At the PBEsol+D3(BJ) level, CsO$_4$Br [F$\bar{4}$3m, cubic] (remark: doubtful) shows a hole mass (harmonic mean over directions) of 2.966 m_e.
At the PBEsol level, RbAgS [P6$_3$/mmc, hexagonal] (remark: doubtful: the gap is so narrow that the bands may be inverted) shows a hole mass (harmonic mean over directions) of 0.129 m_e.
At the LDA level, Zn$_2$ZrO$_4$ [Pbam, orthorhombic] shows a hole mass (harmonic mean over directions) of 1.462 m_e.
At the rSCAN level, CsRbCaF$_4$ [I4mm, tetragonal] (remark: doubtful) shows a hole mass (harmonic mean over directions) of 3.087 m_e.
At the MS0 level, ordered Mg$_{0.75}$Hg$_{0.25}$S [P$\bar{4}$3m, cubic] shows a hole mass (harmonic mean over directions) of 0.602 m_e.
According to r2SCAN, Mg$_4$Zn$_4$Se$_3$S$_5$ [P1, triclinic] has a hole mass (harmonic mean over directions) of 0.572 m_e, a highest zone-centre vibration of the computed cell of 357.4 cm⁻¹ and an energy of mixing from MgZnS2 and MgZnSe2 in the Pna21 structure of 2.126 meV/atom.
At the rVV10 level, As4Se4I3Br [Cm] shows a hole mass (harmonic mean over directions) of 0.809 m_e, a shear modulus (Hill average) of 9.12 GPa, a Young's modulus (Hill average) of 24.07 GPa, a highest zone-centre vibration of the computed cell of 227.7 cm⁻¹, an energy of mixing from AsSeBr and AsSeI in the P21/m structure of 1.960 meV/atom and a Poisson's ratio (Hill average) of 0.320.
At the PBEsol level, Cd$_2$SnSe$_2$S$_2$ [Fmm2, orthorhombic] shows a hole mass (harmonic mean over directions) of 0.350 m_e, a shear modulus (Hill average) of 13.11 GPa, a Young's modulus (Hill average) of 33.76 GPa, a highest zone-centre vibration of the computed cell of 329.9 cm⁻¹, an energy of mixing from Cd2SnSe4 and Cd2SnS4 in the I-42m structure of 0.566 meV/atom and a Poisson's ratio (Hill average) of 0.288.
According to LDA, InAl3Te4 [P63mc] has a hole mass (harmonic mean over directions) of 0.286 m_e.
According to r2SCAN, ordered ZnS$_{0.25}$Te$_{0.75}$ [Cm, monoclinic] has a hole mass (harmonic mean over directions) of 0.254 m_e.
At the LDA level, Rb$_5$NaC$_2$O$_6$F$_2$ [Pm, monoclinic] (remark: doubtful) shows a hole mass (harmonic mean over directions) of 4.913 m_e.
According to vdW-DF3-opt2, NaZn$_2$AlS$_4$ [I$\bar{4}$2m, tetragonal] (remark: doubtful) has a hole mass (harmonic mean over directions) of 0.523 m_e.